monoclinic ordered MoS₁.₅Se₀.₅ (Cm) / HSE06@PBE / theoretical minimum direct band gap: 1.910 eV
rhombohedral SnPbSSe (R3m) / PBE0@PBE (remark: doubtful: the gap is so narrow that the bands may be crossed or inverted) / theoretical minimum direct band gap: 0.040 eV
orthorhombic Na₂PtO₂ (Immm), +0.5% uniaxial deformation along [001] / HSE06 / theoretical minimum direct band gap: 3.299 eV
tetragonal In₂AlP₃ (I4̄m2) / PBE+D3(BJ) / theoretical minimum direct band gap: 1.280 eV
orthorhombic calcium titanium oxide (Pnma), +1% uniaxial deformation along [001] / r2SCAN0 / theoretical minimum direct band gap: 4.915 eV [experimental value: unstrained CaTiO3 (orthorhombic perovskite, Pnma): smallest direct gap 3.5 eV (Gamma-Gamma, approximate)]
tetragonal K₂Li₂OI₂ (I4/mmm) / PBEsol / theoretical minimum direct band gap: 2.787 eV
ZrS2, sheet / rSCAN / theoretical minimum direct band gap: 2.016 eV
tetragonal BaCaSn₂O₆ (P4/mmm) / PBE / theoretical minimum direct band gap: 1.038 eV
tetragonal HfGeSi₄N₈ (I4̄), +1.5% uniaxial deformation along [001], cell otherwise fixed / HSE06@PBE / theoretical minimum direct band gap: 3.828 eV
monoclinic Ga₂AlAs₃ (Cm) / AM05 / theoretical minimum direct band gap: 0.482 eV
Tl2CO3 (C2/m), +4.5% biaxial strain in the (010) plane, other dimensions held / PBEsol / theoretical minimum direct band gap: 2.381 eV
K2NiF4-type barium orthoplumbate, at p = 15 GPa / HSE06@PBE / theoretical minimum direct band gap: 3.548 eV
CdZnO2 (P3m1), on the lattice of MgZnO2 / B3LYP+D4 / theoretical minimum direct band gap: 1.927 eV
orthorhombic YScAlN₃ (Imm2) / WC / theoretical minimum direct band gap: 1.040 eV
Bi4SeTe5, sheet, +3.6% uniaxial strain in its plane, at right angles to a shortest lattice vector, other dimensions held / HSE06@PBE / theoretical minimum direct band gap: 1.561 eV
W2SSe3 (P-6m2) / r2SCAN+D3(BJ) / theoretical minimum direct band gap: 0.790 eV